DFT results

At the GGA-PBEsol level, the open [112̄] step on the (111) surface of Al₃Sc (scandium trialuminide) (L12 structure, unreconstructed, one layer high, from the vicinal (243) surface with terraces 8.6 Å wide, second lowest-energy edge termination in PBEsol at midway chemical potentials, whose least coordinated atom is Al with 6 neighbours, with 0.33 fewer Sc atoms per period than the crystal and its terraces would have) (remark: such dipoles came out smaller than the few measured ones) shows an electric dipole moment of one repeat length of step (positive for work function change ΔΦ < 0) of 0.017 D.
At the RPBE on rescaled PBEsol geometries level, the open [112̄] step on the (111) surface of NiSi₂ (nickel disilicide) (fluorite structure, unreconstructed, terraces terminated by a complete Si-Ni-Si trilayer, single-layer step, from vicinal (132) with terrace width 7.6 Å, third most stable edge termination in PBEsol at mid-range chemical potentials, lowest-coordinated atom 4-fold Ni, Si deficit of 1 per period relative to bulk plus terraces) (remark: rough, as it depends on the slab's thickness; such dipoles came out smaller than the few measured ones) shows an electric dipole moment of one repeat length of step (positive for work function change ΔΦ < 0) of 0.075 D.
According to GGA-PBEsol, the type A step (close-packed edge, {100}-type riser) between (111) terraces of CoSi₂ (cobalt disilicide) (CaF2 structure, single-trilayer step on unreconstructed (112) vicinal, complete Si/Co/Si terraces of width 8.7 Å, minimum-energy PBEsol edge termination at the center of the chemical potential window, 5-coordinate Si as its least coordinated site, 1 additional Si per edge repeat compared with bulk plus terraces) (remark: such dipoles came out smaller than the few measured ones) has an electric dipole moment of one repeat length of step (positive for work function change ΔΦ < 0) of 0.287 D.
According to r2SCAN+rVV10 on rescaled PBEsol geometries, the step along [011] on the (100) surface of Ir (Fm-3m) (unreconstructed, one layer high, from the vicinal (5 -1 1) surface with terraces 6.8 Å wide) (remark: such dipoles came out smaller than the few measured ones) has an electric dipole moment of one repeat length of step (positive for work function change ΔΦ < 0) of 0.126 D.
At the GGA-PBEsol level, the step along [1-10] on the (110) surface of WSi2 (C11b structure, unreconstructed, one layer high, from the vicinal (1 1 -1) surface with terraces 7.8 Å wide, lowest-energy edge termination in PBEsol at midway chemical potentials, whose least coordinated atom is Si with 5 neighbours, with 1 more Si atom per period than the crystal and its terraces would have) (remark: such dipoles came out smaller than the few measured ones) shows an electric dipole moment of one repeat length of step (positive for work function change ΔΦ < 0) of -0.043 D.
According to LDA on rescaled PBEsol geometries, the step along [010] on the Al-ended (100) surface of NiAl (Pm-3m) (unreconstructed, one layer high, from the vicinal (501) surface with terraces 14.3 Å wide, lowest-energy edge termination in PBEsol at midway chemical potentials, whose least coordinated atom is Al with 8 neighbours, with 0.5 fewer Al atoms per period than the crystal and its terraces would have) (remark: such dipoles came out smaller than the few measured ones) has an electric dipole moment of one repeat length of step (positive for work function change ΔΦ < 0) of -0.150 D.
According to GGA-PBEsol, the [11̄2]-oriented step edge on the (110) face of Cu (copper) (Fm3̄m, cubic) (no reconstruction, monolayer-high, from the (11 9 1̄) vicinal surface with 10.3 Å wide terraces) (remark: rough, as it depends on the slab's thickness; such dipoles came out smaller than the few measured ones) has an electric dipole moment of one repeat length of step (positive for work function change ΔΦ < 0) of 0.006 D.
At the GGA-PBEsol level, the [010]-oriented step edge on the (100) face of Mo (molybdenum) (Im3̄m, cubic) (no reconstruction, monolayer-high, from the (301) vicinal surface with 4.7 Å wide terraces) (remark: such dipoles came out smaller than the few measured ones) shows an electric dipole moment of one repeat length of step (positive for work function change ΔΦ < 0) of 0.007 D.
According to r2SCAN+rVV10 on rescaled PBEsol geometries, the [11̄1]-oriented step edge on the (110) face of W (wolfram) (Im3̄m, cubic) (no reconstruction, monolayer-high, from the (5 4 1̄) vicinal surface with 11.6 Å wide terraces) (remark: such dipoles came out smaller than the few measured ones) has an electric dipole moment of one repeat length of step (positive for work function change ΔΦ < 0) of 0.191 D.
At the GGA-PBEsol level, the step along [001] on the (110) surface of MoSi2 (C11b structure, unreconstructed, one layer high, from the vicinal (210) surface with terraces 6.8 Å wide) (remark: such dipoles came out smaller than the few measured ones) shows an electric dipole moment of one repeat length of step (positive for work function change ΔΦ < 0) of -0.594 D.
At the LDA on rescaled PBEsol geometries level, a surface step running in the [010] direction on the (100) facet with aluminum termination of RuAl (ruthenium monoaluminide) (Pm3̄m, cubic) (vicinal (301), terrace width = 8.9 Å, step height = 1 layer, unreconstructed, minimum-energy edge termination (PBEsol, midpoint μ), CN_min = 6 (Al), Al excess vs bulk + terraces = 0.5 atoms/period) (remark: such dipoles came out smaller than the few measured ones) shows an electric dipole moment of one repeat length of step (positive for work function change ΔΦ < 0) of -0.429 D.
According to r2SCAN+rVV10 on rescaled PBEsol geometries, the close-packed B-type step (triangular microfacet) on the (111) surface of Rh (metallic rhodium) (Fm3̄m, cubic) (no reconstruction, monolayer-high, from the (331) vicinal surface with 5.4 Å wide terraces) (remark: such dipoles came out smaller than the few measured ones) has an electric dipole moment of one repeat length of step (positive for work function change ΔΦ < 0) of 0.175 D.
According to RPBE on rescaled PBEsol geometries, the close-packed steps, alternately of type A and type B, between (0001) terraces of Ru (elemental ruthenium) (P6₃/mmc, hexagonal) (stepped (011̄6) face without reconstruction, monolayer steps, 7.0 Å terrace width, two alternating step edges averaged) (remark: such dipoles came out smaller than the few measured ones) has an electric dipole moment of one repeat length of step (positive for work function change ΔΦ < 0) of 0.188 D.
According to RPBE on rescaled PBEsol geometries, the [011]-oriented step edge on the (100) face of Al (aluminium) (Fm3̄m, cubic) (no reconstruction, monolayer-high, from the (7 1̄ 1) vicinal surface with 9.9 Å wide terraces) (remark: such dipoles came out smaller than the few measured ones) has an electric dipole moment of one repeat length of step (positive for work function change ΔΦ < 0) of 0.037 D.